{"formula": "triclinic SbB3S6", "sg": "P-1, no. 2", "case": "gap: HSE06, wavelength: 589, thickness: 500", "xc": "r²SCAN with spin-orbit coupling, by independent particles and with the shift to HSE06's gap, where absorption reaches 1 per μm", "remark": "by direct transitions alone, 0.05 eV above the indirect gap", "photon energy at α = 1 × 10⁴ cm⁻¹ including spin-orbit coupling (SOC) [eV]": 3.24}
{"formula": "triclinic BiMg3Al5Te9", "sg": "P1, no. 1", "case": "gap: HSE06, wavelength: 589, thickness: 500", "xc": "r²SCAN with spin-orbit coupling, by independent particles and with the shift to HSE06's gap, where absorption reaches 1 per μm", "photon energy at α = 1 × 10⁴ cm⁻¹ including spin-orbit coupling (SOC) [eV]": 2.11}